First-principles data

* dinickel silicide (Pnma, No. 62), dissolved Cr, Δμi ≤ 0 and vacancy E_f ≥ 0 as the only bounds on the rich limits, no limits from other compounds: optB86b-vdW on r2SCAN geometries (remark: the same calculation in r2SCAN missed its lab check) equilibrium activation energy of diffusion by Ni vacancies, from its most stable site (Ni-rich) 3.00 eV, equilibrium activation energy of diffusion by Ni vacancies, from its most stable site (Si-rich) 1.69 eV
* trinickel silicide (Pm-3m, No. 221), dissolved Nb, Δμi ≤ 0 and vacancy E_f ≥ 0 as the only bounds on the rich limits, no limits from other compounds: RPBE on r2SCAN geometries (remark: the same calculation in r2SCAN missed its lab check; this route is in doubt) equilibrium activation energy of diffusion by Ni vacancies, from its most stable site (Ni-rich) 3.77 eV, equilibrium activation energy of diffusion by Ni vacancies, from its most stable site (Si-rich) 1.40 eV